Ca2Pd3PtSn4 [P-4m2], 119Sn Mössbauer spectroscopy
functional: r2SCAN
mean isomer shift against CaSnO3 or SnO2: 1.77 mm/s

NiIrSn2 [Pmma], 119Sn Mössbauer spectroscopy
functional: r2SCAN
mean isomer shift against CaSnO3 or SnO2: 1.73 mm/s

Au4In2AlSn3 [P3m1], 119Sn Mössbauer spectroscopy
functional: r2SCAN
mean isomer shift against CaSnO3 or SnO2: 2.38 mm/s

Sr2Ag4Sn3Bi [P-4m2], 119Sn Mössbauer spectrum
functional: r2SCAN
mean isomer shift against CaSnO3 or SnO2: 2.07 mm/s

SrMg2Sn2 [P21/m], 119Sn Mössbauer spectrum
functional: r2SCAN
mean isomer shift against CaSnO3 or SnO2: 1.98 mm/s

Y2Ni3CuSn4 [P-4m2], 119Sn Mössbauer spectroscopy
functional: r2SCAN
mean isomer shift against CaSnO3 or SnO2: 1.62 mm/s

Ca4In2Sn5 [P2/m], 119Sn Mössbauer spectroscopy
functional: r2SCAN
mean isomer shift against CaSnO3 or SnO2: 2.28 mm/s

YNi2Sn2 [P4/nmm], 119Sn Mössbauer spectroscopy
functional: r2SCAN
mean isomer shift against CaSnO3 or SnO2: 1.61 mm/s

Ca3Ag4Sn7 [C2/m], 119Sn Mössbauer spectroscopy
functional: r2SCAN
mean isomer shift against CaSnO3 or SnO2: 2.24 mm/s

La12Sn5S28 [P1], 119Sn Mössbauer spectroscopy
functional: r²SCAN+rVV10
mean isomer shift against CaSnO3 or SnO2: 1.28 mm/s

SrSn3Sb4 [Pnma], 119Sn Mössbauer spectrum
functional: r²SCAN+rVV10
mean isomer shift against CaSnO3 or SnO2: 2.56 mm/s

Ca2Ag3GaSn4 [P-4m2], 119Sn Mössbauer spectrum
functional: r2SCAN
mean isomer shift against CaSnO3 or SnO2: 2.00 mm/s

Pt2CuSn4 [R-3m], 119Sn Mössbauer spectrum
functional: r2SCAN
mean isomer shift against CaSnO3 or SnO2: 1.97 mm/s

Y2Pt3CuSn4 [P-4m2], 119Sn Mössbauer spectrum
functional: r2SCAN
mean isomer shift against CaSnO3 or SnO2: 1.51 mm/s

TbCoSn2 [P-1], 119Sn Mössbauer spectrum
functional: r2SCAN
mean isomer shift against CaSnO3 or SnO2: 1.81 mm/s

Ta12Sn3As [Pmmm], 119Sn Mössbauer spectroscopy
functional: r2SCAN
mean isomer shift against CaSnO3 or SnO2: 1.25 mm/s

Cs3AuSn4 [Pmmn], 119Sn Mössbauer spectroscopy
functional: r2SCAN
mean isomer shift against CaSnO3 or SnO2: 2.31 mm/s

YV6Sn6 [P6/mmm], 119Sn Mössbauer spectrum
functional: r2SCAN
mean isomer shift against CaSnO3 or SnO2: 1.79 mm/s

Sc2NiSn2 [C2/m], 119Sn Mössbauer spectroscopy
functional: r2SCAN
mean isomer shift against CaSnO3 or SnO2: 1.74 mm/s

AgSn3Te4 [I4/mmm], 119Sn Mössbauer spectroscopy
functional: r²SCAN+rVV10
mean isomer shift against CaSnO3 or SnO2: 3.19 mm/s

Ba3Mg3Sn8 [Immm], 119Sn Mössbauer spectroscopy
functional: r2SCAN
mean isomer shift against CaSnO3 or SnO2: 2.30 mm/s

HfSn2 [Cmcm], 119Sn Mössbauer spectrum
functional: r2SCAN
mean isomer shift against CaSnO3 or SnO2: 1.97 mm/s

Sr2Au3Sn4Ge [P-4m2], 119Sn Mössbauer spectroscopy
functional: r2SCAN
mean isomer shift against CaSnO3 or SnO2: 2.05 mm/s

AgSn2SeS3 [R-3m], 119Sn Mössbauer spectroscopy
functional: r²SCAN+rVV10
mean isomer shift against CaSnO3 or SnO2: 2.04 mm/s

IrAu2Sn6 [Immm], 119Sn Mössbauer spectroscopy
functional: r2SCAN
mean isomer shift against CaSnO3 or SnO2: 2.32 mm/s

skutterudite Sn3Ir2Se3 [R-3], 119Sn Mössbauer spectrum
functional: r2SCAN
mean isomer shift against CaSnO3 or SnO2: 2.11 mm/s

Y11Sn10 [I4/mmm], 119Sn Mössbauer spectroscopy
functional: r2SCAN
mean isomer shift against CaSnO3 or SnO2: 1.88 mm/s

Sr2Ag3ZnSn4 [P-4m2], 119Sn Mössbauer spectroscopy
functional: r2SCAN
mean isomer shift against CaSnO3 or SnO2: 2.04 mm/s

Ca2AuSn3 [Fmmm], 119Sn Mössbauer spectroscopy
functional: r2SCAN
mean isomer shift against CaSnO3 or SnO2: 1.84 mm/s

shandite-type Ni3Sn2S2 [R-3m], 119Sn Mössbauer spectroscopy
functional: r2SCAN
mean isomer shift against CaSnO3 or SnO2: 2.54 mm/s

Ba2AuSn2 [C2/m], 119Sn Mössbauer spectroscopy
functional: r2SCAN
mean isomer shift against CaSnO3 or SnO2: 2.01 mm/s

Ca2Ni3IrSn4 [P-4m2], 119Sn Mössbauer spectroscopy
functional: r2SCAN
mean isomer shift against CaSnO3 or SnO2: 1.69 mm/s